Calculated properties

rev-vdW-DF2 gives Pt_4 cluster supported on a WS₂ monolayer (without surface reaction) (remark: the same calculation in r2SCAN+rVV10 missed its lab check) an energy of the heaped or upright form less the flat-lying form of -1.45 eV. RPBE//rev-vdW-DF2 predicts that a layer of NH adsorbed on the nitrogen-terminated (101̄1) face of epsilon-TaN (surface cell area 1.12 nm²) (remark: not checked against measurements; the surface itself rearranges; lies above a mixture of thinner and denser layers in rev-vdW-DF2) has an average formation energy per adsorbate with respect to NH₃ and H₂ gases, 10.7 adsorbates/nm² of 0.44 eV. r2SCAN with half a core hole gives an O atom (neighbours Ga at 1.94 Å (which has 5 O), Zn at 2.00 Å (5 O), In at 2.10 Å (5 O)) in amorphous multicomponent oxide with In, Ga and Zn cations in a mole ratio of 2:1:1 (defect-free quenched configuration #1, spectral broadening 1 eV, measured ZnO peak used as the energy calibration standard) (remark: not checked against measurements; a learned potential made the glass) an O K-edge σ_abs at peak 1 of 3 of 1.08 Mb, a σ_abs at O K-edge peak 2 of 3 of 1.01 Mb and an O K-edge absorption cross section at the 3rd of 3 peaks of 0.67 Mb. HSE06-D3//r2SCAN+rVV10 gives BF₃ on hydroxylated monoclinic HfO₂(1̄11) with 2.3 terminal and 2.3 bridging OH per nm² (molecular adsorption, coverage 0.76 nm⁻²) (remark: not checked against measurements) an energy of adsorption, negative when adsorption is favorable of -1.93 eV. ωB97M(2)//PBE0-D3(BJ) predicts that the gas-phase reaction Ni(triaz)2 → Ni(triaz) + triaz (triaz: 1,3-diisopropyltriazenido) (remark: not checked against measurements; a ground state's spin is unsure) has a DH_298 (bond dissociation enthalpy) of 371.4 kJ mol⁻¹. HSE06 (partly with r2SCAN force constants) + T-matrix and Boltzmann transport gives a C-on-Al substitution (CAl) in B3 AlAs (+1 charge state, 1 × 10²⁰ defects per cm³, excluding phonon scattering by free carriers) (remark: the same calculation in r2SCAN missed its lab check on dopants that give free carriers; the defect's scattering is probably a little low) a mean phonon-defect scattering rate τ⁻¹ at 0.5 THz from the force-constant perturbation VK alone of 0.0057 ns⁻¹, a mean phonon-defect scattering rate τ⁻¹ at 1 THz from the force-constant perturbation VK alone of 0.13 ns⁻¹, a mean phonon-defect scattering rate τ⁻¹ at 1.5 THz from the force-constant perturbation VK alone of 1.1 ns⁻¹, a mean phonon-defect scattering rate τ⁻¹ at 2 THz from the force-constant perturbation VK alone of 7.3 ns⁻¹, a mean phonon-defect scattering rate τ⁻¹ at 3 THz from the force-constant perturbation VK alone of 69 ns⁻¹ and a mean phonon-defect scattering rate τ⁻¹ at 4 THz from the force-constant perturbation VK alone of 91 ns⁻¹. DFT (r2SCAN) predicts that a Zn atom (bonded to 5 O; 3.70 Å from the defect) at interstitial H (charge +1; as a hydroxyl; nearest metals Zn at 2.2 Å, In at 2.5 Å, In at 2.6 Å, Ga at 2.6 Å and In at 2.7 Å) in amorphous InGaZnO4 (remark: not checked against measurements; a learned potential made the glass; without the cell's charged background, about 0.2 eV higher per unit of positive charge; with the core hole its sign may differ) has a Zn 1s binding energy shift without final-state effects, relative to the Zn average in the defect-free film of -0.12 eV and an initial-state zinc 1s core-electron binding energy minus that of the same atom without the defect of 0.04 eV. r2SCAN+rVV10 gives antipolar orthorhombic Pbca Hf₀.₅Zr₀.₅O₂ (εxx = εyy = +2% referred to the polar phase's (111) plane, this phase's own lowest-energy orientation, one SQS realization, Hf₁₆Zr₁₆O₆₄) (remark: not checked against measurements) a smallest pseudocubic lattice constant of 5.067 Å, an intermediate pseudo-cubic cell parameter of 5.103 Å and a longest cell edge in the pseudocubic setting of 5.285 Å. optB88-vdW//rev-vdW-DF2 gives the reaction SiCH3* + H* → CH4* + Si* on Ru/Si-terminated CsCl-type RuSi(110) (remark: the same calculation in rev-vdW-DF2 missed its lab check) an activation barrier with respect to the separately adsorbed reactants of 2.47 eV. HSE06 on r2SCAN geometries gives C substituting for Si at an undissociated screw dislocation in Si (space group Fd3̄m, cubic) (Burgers vector 1/2⟨110⟩, line along ⟨110⟩, core structure: glide set, reconstructed with a double period, one defect per 15.4 Å of line) (remark: the same calculation in r2SCAN missed its lab check) an Eb to the dislocation (Eb > 0 attractive), EF − E_VBM = 0.22 eV of 0.29 eV and an Eb to the dislocation (Eb > 0 attractive), EF − E_VBM = 0.95 eV of 0.29 eV. r2SCAN + T-matrix and Boltzmann transport gives Be on Al's site in alpha-Al2O3 (space group R-3c) (charge +3, Be relaxed off the site, no free-carrier scattering, averaged over directions) (remark: this method missed its lab check on dopants that give free carriers; the defect's scattering is probably a little low) a defect concentration at which κ_latt(300 K) is 10% below its defect-free value of 2.7e+19 per cm³ and a defect concentration at which κ_latt(300 K) is 50% below its defect-free value of 3.9e+20 per cm³. r2SCAN+rVV10//rev-vdW-DF2 gives the reaction CHNH₂(a) → CHNH(a) + H(a) on Al-terminated γ-TiAl(110) (remark: not checked against measurements; the slab's lower magnetic state isn't used) a ΔEr (each adsorbed species calculated separately) of -0.65 eV. DD-PBE0 on HSE06 geometries predicts that the O self-interstitial (Oᵢ) in m-ZrO₂ (charge -1, spin 1/2, about C1 symmetry, nucleus: O with 3 Zr at 2.05 to 2.16 Å, 2.52 Å from the atom with the most spin) (remark: this charge is never the stable one) has an isotropic ¹⁷O HFCC of -8.13 MHz, an anisotropic part b of the ¹⁷O hyperfine interaction (A∥ = a_iso + 2b) of -6.02 MHz and an atomic spin population (Voronoi partitioning) of 0.033 electrons. r2SCAN + defect scattering theory predicts that Mo on Ni's site in NiSi (space group Pnma) (remark: not checked against measurements) has a Tr(Δρ0)/(3c) (c → 0) of 23.7 μΩ cm per at.%, a dilute-limit defect resistivity per at.% for current along a of 17.8 μΩ cm per at.%, a dilute-limit defect resistivity per at.% for current along b of 26.5 μΩ cm per at.% and an out-of-plane (c-axis) residual resistivity per at.%, dilute limit of 26.8 μΩ cm per at.%. rev-vdW-DF2 gives one Ni atom replacing one Si atom 1.9 Å under the Si-terminated (101̄2) face of TaSi₂ (remark: this method missed its lab check on pure metals) a substitutional defect formation energy E_f (μ_Ni from ferromagnetic bulk Ni, μ_Si from bulk Si) of 0.85 eV and an E_segr from a like site at 4.2 Å depth to this site (negative if exothermic) of -0.16 eV. ωB97M-V//ωB97X-D3(BJ) predicts that the gas-phase dissociative electron attachment e⁻ + SiPh(OMe) → Si(OMe)⁻ + Ph (remark: not checked against measurements) has a reaction threshold energy from thermochemistry at 0 K of 3.39 eV. PBEsol on rescaled r2SCAN geometries gives a freestanding 1.9 nm thick membrane with (110) surface orientation, made of RuAl (space group Pm3̄m, cubic) (9-atomic-layer slab, ordered F adsorption on the top side at a coverage of 7.9 × 10¹⁴ atoms/cm², conduction along [001] at 300 K) (remark: not checked against measurements) a width-normalised ballistic conductance for a chemical potential shift of -0.2 eV of 28.5 G₀/nm, a width-normalised ballistic conductance for a chemical potential shift of -0.1 eV of 28.2 G₀/nm, a width-normalised ballistic conductance for a chemical potential shift of +0.1 eV of 27.1 G₀/nm and a width-normalised ballistic conductance for a chemical potential shift of +0.2 eV of 23.4 G₀/nm. r2SCAN ΔSCF on r2SCAN+rVV10 geometries predicts that a C atom (bonded to 3 H and N; one of 6 alike) of intact adsorbed Ga(NMe2)3 on α-cristobalite SiO₂ (101) with silanol number αOH = 4.9 nm⁻² (single silanols) (adsorption density 0.61 nm⁻²) (remark: not checked against measurements; at best metastable, as a reacted form is lower) has a core-level C 1s binding-energy shift (relative to C bonded to 3 H and N in gaseous Ga(NMe2)3) of 0.21 eV, an initial-state part of the C 1s shift (relative to C bonded to 3 H and N in gaseous Ga(NMe2)3) of 0.70 eV and a final-state (screening) part of the C 1s shift (relative to C bonded to 3 H and N in gaseous Ga(NMe2)3) of -0.49 eV. ωB97M-V//ωB97X-D3(BJ) gives SiOCl⁺ → O⁺ + SiCl in the gas phase (remark: not checked against measurements) an energy of dissociation at 0 K of 10.06 eV. DFT-PBEsol gives wurtzite GaN with Mg on 8.33% of the cation sites and Ge on 8.33% of the cation sites (stress-free, one quasi-random Ga40Mg4Ge4N48 cell, single domain) (remark: the same calculation in r2SCAN+rVV10 missed its lab check) a 33 component of the piezoelectric strain tensor d of 3.1 pm/V, a 31 component of the piezoelectric strain tensor d of -1.6 pm/V, a 15 component of the piezoelectric strain tensor d of -3.5 pm/V and a d33,f with in-plane substrate clamping, along c of 2.23 pm/V. rev-vdW-DF2 predicts that the reaction Ir(CH2CHCHCH2)(Cp)* + O* → Ir(Cp)* + CH2CHCHCH2O* on Ir(211) (remark: this method puts whole depositions too far uphill) has a ΔEr (each adsorbed species calculated separately) of -1.05 eV. a collision-limit estimate on r2SCAN-D4//PBE0-D3(BJ) gives the gas-phase reaction HfCl3(OSiH3) → HfCl2(OSiH3) + Cl (remark: not checked against measurements) an upper limit of log10 k∞ (k∞ in s⁻¹) at 200 °C of -38.2, an upper limit of log10 k∞ (k∞ in s⁻¹) at 300 °C of -28.4 and an upper limit of log10 k∞ (k∞ in s⁻¹) at 400 °C of -21.5. RPBE//rev-vdW-DF2 predicts that the reaction Rh(acac)(CO)2* → Rh(acac)(CO)* + CO* on Rh(111) precovered with 10.2 O per nm² (1.57 nm² cell, acac: acetylacetonate) (remark: any barrier to entering the layer is left out; DFT didn't follow the whole path) has an ETS − E(gas-phase reactant) of 1.28 eV. transition-state theory on r2SCAN+rVV10 gives MoO2Cl2 adsorbed on a full inhibitor layer of C6H6 (bound by C6H6 → C6H5* + ½ H2; 2.6 per nm²) on bare Mo(110) (1.54 nm² cell) (remark: not checked against measurements; it binds more strongly between the inhibitors; with estimated vibrations) an Arrhenius activation energy Ea,des for desorption of the intact molecule, T = 400 °C of 1.52 eV, a log10 A (s⁻¹), molecular desorption, 400 °C of 18.2, a lg(k_des/s⁻¹), molecular desorption, T = 250 °C of 3.5, a lg(k_des/s⁻¹), molecular desorption, T = 400 °C of 6.8 and a lg(k_des/s⁻¹), molecular desorption, T = 550 °C of 8.9. LAK on r2SCAN geometries gives a Zn atom (neighbours O at 1.91, 1.94, 2.00 and 2.04 Å; nearest metal In at 3.05 Å; 4.03 Å from the defect) at interstitial H (charge 0; as H on metal; nearest metals Zn at 1.9 Å, In at 2.1 Å, In at 2.4 Å, Zn at 2.8 Å and In at 3.3 Å) in amorphous In-Ga-Zn oxide (In:Ga:Zn = 3:1:2) (remark: a learned potential made the glass; the structure isn't a minimum in HSE06; the isotropic part lacks core polarization; this form is never the stable one in HSE06) an A_iso(⁶⁷Zn) of -5.1 MHz, a ⁶⁷Zn hyperfine tensor eigenvalue closest to zero of -0.9 MHz, a ⁶⁷Zn hyperfine coupling Ayy (intermediate-magnitude principal value) of -5.7 MHz and a principal ⁶⁷Zn HFCC (largest in magnitude) of -8.6 MHz. DFT (r2SCAN) predicts that P at the (11-22)[1-100] symmetric tilt grain boundary in hcp Ru (one solute atom per 0.95 nm²) (remark: not checked against measurements; the host has moments that may be an artifact) has a solute segregation energy at the fracture surface, lowest-energy site of both surfaces, relative to a substitutional site in bulk Ru (negative means attraction to the surface) of -3.21 eV. rev-vdW-DF2 predicts that Al(C₂H₅)₃ on the Al/Ni-terminated (110) surface of NiAl at an initial C₂H₅ coverage of 5.3 nm⁻² (surface cell area 0.94 nm²) (remark: this method missed its lab check on clean surfaces; the layer rearranges into a lower form than its reference; an adsorbed state may be short-lived) has an Ead (negative = bound) of -0.65 eV. DFT (r2SCAN) gives a Ga atom (bonded to 6 O; 3.82 Å from the defect) at an O vacancy holding one H (charge +1; as H on metal; the missing O was bonded to 4 Ga; nearest metals Ga at 1.8 Å, Ga at 2.1 Å, Ga at 2.2 Å, Ga at 2.3 Å and Ga at 3.4 Å) in amorphous Ga2O3 (remark: not checked against measurements; a learned potential made the glass; without the cell's charged background, about 0.2 eV higher per unit of positive charge; with the core hole its sign may differ) a Ga 1s binding energy shift without final-state effects, relative to the Ga average in the defect-free film of 0.49 eV and an initial-state gallium 1s core-electron binding energy minus that of the same atom without the defect of 0.18 eV. rev-vdW-DF2 with HSE06 band edges predicts that a Ga-on-Sn substitution (GaSn) in rutile SnO₂ (each chemical potential set to the energy per atom of the pure element) (remark: not checked against measurements) has a formation energy ΔEf with the Fermi level at the center of the bandgap of 1.33 eV and an energetically most favorable charge state, Fermi level halfway between VBM and CBM of -1 e. harmonic transition-state theory on optB88-vdW//rev-vdW-DF2 predicts that the formation of SiH₃SiH₂* and SiH₂* from SiH₃SiH₂SiH₂* on (101̄1)-oriented hexagonal MoSi₂ with a terminating Si layer (remark: the same calculation in rev-vdW-DF2 missed its lab check on barriers; a bond is so stretched that an adsorbate may be little more than its pieces; the saddle has no imaginary mode on a rigid slab; a lower path, on which other bonds change too, may exist; the barrier may be far too high, as the path may not begin at the reactant's lowest pose) has a log10 kf(200 °C) in s⁻¹ of 7.6, a log10 kf(300 °C) in s⁻¹ of 8.6, a log10 kf(400 °C) in s⁻¹ of 9.3 and a log10 of the reverse rate coefficient in s⁻¹ per surface site at 300 °C, for unit coverages of the reacting species of 5.3. ωB97X-D3(BJ) gives gaseous GeH(OH)⁻ (doublet, anion of: hydrido(hydroxo)germanium) a zero point energy (ZPE) of 0.493 eV. DFT (r2SCAN) gives an O atom (bonded to 3 In and 1 Zn at 2.02 to 2.19 Å) in amorphous multicomponent oxide with In, Ga and Zn cations in a mole ratio of 1:2:1 (undefected host, quenched structure no. 4) (remark: such values missed their lab check; a learned potential made the glass) a ¹⁷O QCC (C_Q) of -2.13 MHz and an electric-field-gradient (EFG) asymmetry η of 0.83.